formula & space group & method & ε_inf & ε_ion & real part of the refractive index & Δn & reflectance in the transparent region below the gap & α_e [Å³ per formula unit] \\
\hline
tetragonal In5AgSe4S4 & P-42m, tetragonal & r2SCAN and r2SCAN+rVV10 & 6.58 & 3.89 & 2.56 & 0.019 & 0.193 & 58.1 \\